First-principles data

With DFT (r2SCAN), we obtain for an In atom (neighbours O at 2.04, 2.09, 2.16, 2.21, 2.38 and 2.43 Å; nearest metal Ga at 3.07 Å) in low-density a-InGaZnO<sub>4</sub> model with ρ = 5.24 g·cm⁻³ (defect-free, quenched sample 7) (remark: not checked against measurements; a learned potential made the glass) an initial-state ΔBE(In 1s) vs. the In mean in the defect-free film of -0.15 eV.